Simulation summary

compound	symmetry	functional	remark	lowest q = 0 optical phonon frequency ν_opt (minus sign if imaginary) [cm-1]
Mg2Ge2S3Se	R-3m	PET-OMat-S (machine-learned potential)	-	-33.69
Cu₅Pd₂	C2/c, #15	EAM (force field)	-	71.49
Al₂Bi₃Ga	P3m1, #156	PBEsol	-	21.33
Ga₄Hf₅	P6₃/mcm, #193	PBEsol	-	44.77
Al₃CoTa₄	Cm, #8	PET-OMat-S (machine-learned potential)	-	73.60
ZrMnPd6	P4/mmm	r²SCAN	-	80.48
AlHgZr₂	P4/mmm, #123	SOGGA	-	89.21
Ag₂Ba₃Sb₄	C2/m, #12	PBEsol	-	38.11
NaBi2S3F	P21/m	PET-MAD-S 1.6 (machine-learned potential)	-	13.32
Hf2TiTaO8	C2/m	PET-OMat-S (machine-learned potential)	-	49.90
Ge₃NiPd₃Ti₂	Amm2, #38	SevenNet-l3i5 (machine-learned potential)	-	44.35
As₃B₆PSb₂	P3m1, #156	PBEsol	-	70.33
F₆K₂W	P-62m, #189	PET-OMat-S (machine-learned potential)	-	-327.7
BaGaIrTi	F-43m, #216	PET-OMAD-S (machine-learned potential)	-	92.89
NaSbSeTe	R3m, #160	PET-OMAD-S (machine-learned potential)	-	71.94
Fe5NiPt6	Immm	SevenNet-l3i5 (machine-learned potential)	not the ground state	28.25